- diamond cubic elemental silicon, Se–Te defect pair (Se_Si–Te_Si), ground-state structure at each charge state q: r²SCAN lowest of the three principal elastic dipole components, charge +1, Fermi level pinned to the VBM (positive = lattice dilation) 8.4 eV, intermediate principal component of the defect elastic dipole in charge state +1, Fermi energy at the valence-band maximum, positive for a defect that expands the host 8.4 eV, maximum principal elastic dipole, charge +1, EF − E_VBM = 0 (positive for expansion) 15.6 eV
- reaction Cu(hfac)(cod)* → Cu(cyclo[CH2CH2CHCHCH2CHCHCH])(hfac)* + H* on Al-terminated θ-CuAl2(001) precovered with 1.6 CH3CH(CH2)CH3 per nm², 1.83 nm² cell, cod: 1,5-cyclooctadiene, hfac: hexafluoroacetylacetonate: harmonic transition-state theory on RPBE//rev-vdW-DF2 (remark: the surface itself rearranges; an adsorbed state may be short-lived; it may split as it lands; the layer has a lower arrangement that the search missed; may be too fast, as any rise to the separated fragments isn't counted) decadic logarithm of the forward rate coefficient in s⁻¹ at 200 °C 1.3, decadic logarithm of the forward rate coefficient in s⁻¹ at 300 °C 3.4, decadic logarithm of the forward rate coefficient in s⁻¹ at 400 °C 4.9
- non-crystalline As2Se3, reaction As-Se + NH3 → As-NH2 + H-Se of one molecule with one As-Se bond, single typical site: bond length 2.41 Å, As under attack with 3 Se neighbors, departing Se with 2 As neighbors and a bond angle of 94°: PBE0-D3(BJ) on r²SCAN+rVV10 geometries (remark: not checked against measurements; a learned potential made the glass; other bonds change too) pre-reaction complex (PRC) formation energy from the free gas molecule and the empty glass host -0.50 eV
- alpha-aluminium oxide, C–La defect pair (C_O–La_Al), ground-state structure at each charge state q: r²SCAN (remark: not checked against measurements) lowest principal value of the force dipole tensor at defect charge q = 0 (positive when it dilates the crystal) 29.0 eV, median of the three elastic dipole tensor eigenvalues for the defect with charge 0 (positive when the crystal tends to expand) 31.5 eV, elastic dipole tensor, max. principal value (q = 0, > 0 for expansion) 46.8 eV
- V_O point defect at the 180° DW on (010) in o-Hf0.5Zr0.5O2 (Pca2_1), with the tetragonal pattern kept and the polar layers in register, cations ordered in planes that alternate along c, at -1% biaxial strain across the polar axis, charge 0, defect at (0.25, 0.75, 0.25) of the non-polar parent's cell, 3-fold O site, one defect per 53 Å² of wall, wall moving with oxygen staying in its cation tetrahedron: LDA on r²SCAN+rVV10 geometries (remark: not checked against measurements; may be far too low, as this method favours a form midway through the step) domain-wall motion barrier without the defect, for the same wall area 0.025 eV
- O vacancy with added H near the amorphous HfO2/amorphous SiO2 interface (model 2), 0.3 Å deep in a-HfO2, measured from interface 1: r²SCAN (remark: one site in one model; the glass itself may hold the carrier; the same calculation in HSE06 missed its lab check) E(+1/-1) − EV, with EV of amorphous HfO2 3.58 eV
- cubic metallic rhodium (Rh) [Fm-3m, #225], (111) cleavage through a layer of interstitial O, O areal density 4.0 nm⁻², i.e. 1 per 4 in-plane primitive cells, uncharged cell, interlayer spacing 2.19 Å at the cut: r²SCAN+rVV10 on r²SCAN geometries (remark: not checked against measurements; r2SCAN probably overstates the clean faces' magnetism) change in work of separation per O solute atom vs. the undoped crystal, without surface relaxation -2.45 eV, ideal cleavage strength (rigid separation, estimated at the opening where the r2SCAN stress peaks) 29.1 GPa, relative change in peak traction compared with the pure crystal, estimated at the r2SCAN peak opening -21.5 %
- amorphous In-Zn oxide (In:Zn = 1:1), O atom (bonded to 1 In and 2 Zn; to 2 In and 2 Zn without the defect; 2.67 Å from the defect) at an O vacancy holding two H (charge 0; as two H on metals; the missing O was bonded to 3 In and 1 Zn; nearest metals Zn at 1.9 Å, In at 2.1 Å, In at 2.2 Å, In at 2.8 Å and In at 3.0 Å): LAK on r²SCAN geometries (remark: such values missed their lab check; a learned potential made the glass) ¹⁷O quadrupolar coupling constant C_Q 4.90 MHz
- hydroxylated m-HfO2(-111) surface (OH coverage: 2.3 nm⁻² terminal, 2.3 nm⁻² bridging), band of the bend of OH bonded to two Hf (the lower in wavenumber of 2 such; one mode per cell) at the reacting site before the step O-H* + AlMe3 → O-AlMe2* + CH4, simulation cell of 1.3 nm²: r²SCAN+rVV10 (remark: not checked against measurements) integrated IR absorption intensity per cell, polarised along the surface normal 35 km/mol
- reaction Co(iPr-dad)2* → Co(iPr-dad)* + iPr-dad* on Si-terminated CoSi2(111) precovered with 5.4 Cl per nm², 1.49 nm² cell, iPr-dad: 1,4-diisopropyl-1,4-diazabutadiene: harmonic transition-state theory on rev-vdW-DF2 (remark: this method missed its lab check on clean surfaces' barriers; DFT didn't follow the whole path; may be too fast, as any rise to the separated fragments isn't counted) decadic logarithm of the forward rate coefficient in s⁻¹ at 200 °C -6.9, decadic logarithm of the forward rate coefficient in s⁻¹ at 300 °C -3.3, decadic logarithm of the forward rate coefficient in s⁻¹ at 400 °C -0.8, log₁₀ of the reaction probability per gas-surface collision at 300 °C, without blocking by the layer -7.7
- Ca interstitial in a-InGaZnO4, q = +2, cell-to-cell mean: r²SCAN (remark: not checked against measurements; a learned potential made the glass; a lower path may be missing) Em (10 Å, from lowest-energy site) 2.71 eV
- gas-phase formation of Mo(C2H5)Cl3 and Al(C2H5)2Cl from MoCl4 and Al(C2H5)3 via ligand exchange: PBE0-D3(BJ)//ωB97X-D3(BJ) (ωB97X-V for some structures) (remark: not checked against measurements; a far lower saddle may exist) ΔHTS (T = 298 K, triplet, step 2/2, rel. to separated reactants) -109.7 kJ/mol
- In-Ga-Zn oxide (amorphous, 4:2:3 metal atomic ratio), O atom (bonded to 2 Ga and 1 Zn; 2.67 Å from the defect) at an O vacancy with one H 2.8 Å away (charge -1; as H on metal; the missing O was bonded to 3 In; the metals nearest to the vacant site are In at 1.9 Å, In at 2.0 Å, In at 2.5 Å, In at 3.1 Å and In at 3.2 Å): LAK on r²SCAN geometries (remark: such values missed their lab check; a learned potential made the glass; metals trap two of the electrons, and in HSE06 such forms are almost never as stable as charge +1) ¹⁷O quadrupolar coupling constant C_Q 5.14 MHz
- rutile GeO2 [P42/mnm], Mo on Ge's site, net spin 2 μB at charge 0 and 3 μB at charge -1: HSE06 (remark: such energies were too low in their lab check) vertical absorption energy for exciting an electron from the defect at charge -1 to the conduction band 0.94 eV, photon energy of vertical emission on hole capture at charge -1, if radiative 2.83 eV
- zinc-blende GaAs [F-43m], Mg on Ga's site next to a vacancy of As, charge +1, spin 1/2, about C3v symmetry, nucleus: As with 4 Ga at 2.45 to 2.46 Å, 6.03 Å from the atom with the most spin, mean of 6 alike: HSE06 (remark: this charge is never the stable one; not fully relaxed) ⁷⁵As nuclear quadrupole coupling constant 10.9 MHz, nuclear quadrupole coupling asymmetry η 0.39, spin density integrated over the atom's Voronoi cell 0.004 electrons, integrated s spin density inside the atomic PAW sphere 0.001 electrons, site-projected net spin of p character (PAW sphere) 0.001 electrons
- 4H-SiC [P63mc], Cl on C's site next to vanadium (V, which isn't a vacancy) on Si's site, on the hexagonal site of C and the hexagonal site of Si, net spin 2 μB at charge 0 and 3 μB at charge -1, in a metastable form at charge 0: r²SCAN (remark: the spin is unsure; depends on the cell's size; such values missed their lab check) emission bandwidth at 0 K for hole capture by a center of charge -1 0.40 eV
- substitutional Mg on the Al site at the coincidence-site interface of Al-terminated θ-CuAl2(001) and TiN(001), 0.72 nm² of interface per solute atom, surface cell ratio 1:4, relative rotation 0°, residual TiN strain 0.3% / 0.3%: r²SCAN (remark: this method missed its lab check; an idealized interface, with no sites tried inside the TiN) ΔW_sep per solute atom (Rice-Wang), solute on the TiN fracture surface, negative for embrittlement 1.82 eV, areal change in work of separation caused by the solute (negative if embrittling), solute on the TiN fracture surface 0.40 J/m^2
- In-Ga-Zn oxide (amorphous, 1:4:1 metal atomic ratio), O atom (neighbours Ga at 1.89 Å (which has 4 O), Ga at 1.96 Å (4 O), Ga at 1.98 Å (4 O), Zn at 2.19 Å (4 O); 3.83 Å from the defect) at an O vacancy (charge +2; the missing O was bonded to 3 Ga; nearest metals Ga at 2.4 Å, Ga at 2.8 Å, Ga at 2.9 Å, Ga at 3.2 Å and Ga at 3.3 Å): LAK on r²SCAN geometries (remark: such values missed their lab check; a learned potential made the glass; includes a lasting rearrangement of the glass) ¹⁷O quadrupolar coupling constant C_Q 3.33 MHz, asymmetry parameter of the nuclear quadrupole interaction 0.32
- B-for-C substitution in the near-interface region of SiO2 on polar-oriented 4H-SiC, 4H-SiC(0001)/SiO2, Si face, interface 1, 1.3 Å inside the SiC, site coordination 4 Si: HISS (remark: one site in one model; includes a wider rearrangement of the stack; the same calculation in HSE06 missed its lab check) U_eff = E(q+1) + E(q−1) − 2E(q) at q = 0 1.58 eV
- β-Si3N4(0001) with 6.0 F and 6.0 NH per nm², surface F atom (bonded to Si, and to Al of the adsorbate; level with the adsorbate-free surface's top heavy atom) beside intact adsorbed AlMe2(OiPr), coverage 0.67 per nm²: r²SCAN on r²SCAN+rVV10 geometries (remark: at best metastable, as a reacted form is lower) F Bader charge (ground state) -0.90 e, QTAIM charge of F in the presence of the core hole, including the hole's charge -0.10 e
- rearranged form of bare β-Ga2O3(010), recoil ejection of O from the surface, kick 25° from the outward normal at a random open azimuth to the O atom, which has 2 O-Ga bonds to the surface and is outermost, 1.37 nm² cell at 0 K, one trajectory after a recoil of 9.37 eV: r²SCAN molecular dynamics atomic-sphere magnetic moment of the O at t = 6.11 fs 0.00 μ_B, atomic-sphere magnetic moment of the O at t = 11.99 fs 0.53 μ_B, atomic-sphere magnetic moment of the O at t = 18.6 fs 0.71 μ_B, atomic-sphere magnetic moment of the O at t = 28.5 fs 1.10 μ_B, atomic-sphere magnetic moment of the O at t = 39.74 fs 1.26 μ_B, atomic-sphere magnetic moment of the O at t = 53.99 fs 1.40 μ_B
- AlN [P63mc], Se on N's site at the threading edge (a-type) dislocation, Burgers vector 1/3⟨11-20⟩, line along [0001], glide plane (1-100), core structure: 4 ring, one defect per 10.0 Å of line: HSE06 on r²SCAN geometries (remark: the same calculation in r2SCAN missed its lab check in Si; the clean core has a lower form, which was corrected for; the core shifts or is rebuilt, so it depends on the defects' spacing) dislocation binding energy for a Fermi level 0.5 eV above the valence band maximum, positive if attractive 3.38 eV, dislocation binding energy for a Fermi level 3.72 eV above the valence band maximum, positive if attractive 3.79 eV
- Re impurity at the (10-11) symmetric tilt boundary with [1-210] tilt axis in hexagonal close-packed Ru, Ru substitutional site, 2.3 Å off the boundary plane, 1 solute/0.66 nm²: r²SCAN (remark: this method missed its lab check) dopant or impurity segregation energy, bulk Ru substitutional site as zero (negative if trapped) 0.00 eV
- pristine Al(111), surface Al atom (bonded to 9 Al, and to O of the adsorbate; 0.1 Å above the adsorbate-free surface's top heavy atom; one of 2 alike) beside reacted CO2 (split into O (on Al) and CO (on Al)), adsorption density 0.91 nm⁻²: r²SCAN ΔSCF on r²SCAN+rVV10 geometries (remark: its lab check passed, but had no case like this; other products may be lower) BE(Al 2p3/2) relative to the Fermi edge with single-line experimental calibration 73.10 eV, binding energy offset of the aluminum 2p3/2 photoemission peak from the substrate's own peak 0.45 eV, ΔBE_initial(Al 2p3/2) vs. substrate peak 0.35 eV, final-state component of the Al 2p3/2 CLS (referenced to the substrate line) 0.10 eV
- polar orthorhombic (Pca21) Hf0.5Zr0.5O2 with Lu on 6.25% of the cation sites and compensating vacancies on 1.56% of the O sites, clamped to the polar phase's (001) plane at -2% biaxial strain, in its own lowest orientation, one quasi-random Hf15Zr15Lu2O63 cell: GGA-PBEsol (remark: not checked against measurements) smallest pseudocubic lattice constant 4.944 Å, pseudocubic lattice parameter bpc, with apc ≤ bpc ≤ cpc 5.143 Å, longest edge of the pseudocubic cell 5.271 Å
- pristine Cu(100), ordered monolayer of the phosphonic acid C12H24F3O3P (R-PO(OH)2 → RPO3H* + ½ H2, R = 12,12,12-trifluorododecyl), 4.51 molecules/nm², 2 per cell: rev-vdW-DF2 (remark: this kind of calculation missed its lab check; such changes were mostly too negative) work function shift ΔΦ on coating 0.68 eV
- reaction Sc(N(CH3)2)3* → Sc(N(CH3)2)2* + N(CH3)2* on Al/Sc-terminated Al3Sc(111) precovered with 15.3 Al per nm², A = 2.03 nm²: optB88-vdW//rev-vdW-DF2 (remark: the same calculation in rev-vdW-DF2 missed its lab check on clean surfaces' barriers; the surface itself rearranges; only an estimate, as no saddle converged) Ea,app (from the gas-phase reactant) -3.94 eV, ΔETS relative to the clean surface (gas-phase reference for both) -1.83 eV
- In-Ga-Zn oxide (amorphous, 1:1:2 metal atomic ratio), O atom (bonded to 2 In and 1 Zn at 1.97 to 2.16 Å), no defects, quench #8: r²SCAN with semicore states (remark: such values missed their lab check; a learned potential made the glass) ¹⁷O quadrupolar coupling constant C_Q 3.78 MHz
- Si-Si bond-breaking attack of HF2⁻(aq) on the SiH2(OH)-SiH(SiH3)2 cluster model of silicon, with 3 extra explicit water molecules and 1 M etchant, via an associative route: ωB97M-V/C-PCM//B3LYP-D4 (remark: this method missed its lab check) G(INT2) − G(separated reactants) at 25 °C (bond broken, new group on the center) 28.4 kJ/mol
- a 6-atom Nb cluster on Mo(110), lowest form found, unreacted with the surface: GGA-PBEsol (remark: the same calculation in r2SCAN+rVV10 missed its lab check) −E_form per atom of the adsorbed cluster, relative to isolated adatoms (positive = stable) 0.66 eV, reaction energy for cluster(N) → cluster(N−1) + isolated adatom, all adsorbed 1.06 eV, E/atom above the bulk metal 0.20 eV, reaction energy for dissociation into adsorbed fragments of 4 and 2 atoms 0.94 eV, reaction energy for dissociation into adsorbed fragments of 3 and 3 atoms 1.22 eV
- 0.25 ML O(fcc)/Ir(111)-(2×2), intact adsorbed Al(NMe2)3, adsorption density 0.98 nm⁻²: r²SCAN on r²SCAN+rVV10 geometries surface work function in the presence of the adsorbate 4.01 eV
- non-crystalline Sc2O3, one N2 molecule, lowest-energy interstitial site of one cell, centre 2.39 Å from the nearest pristine host atom, shortest contact with the host N···Sc 2.44 Å: r²SCAN+rVV10 (remark: not checked against measurements; a learned potential made the glass; for the intact gas, which may also react with the glass) incorporation energy relative to the isolated gas species (negative if bound) 1.05 eV, zero-point correction to the dissolution energy 0.07 eV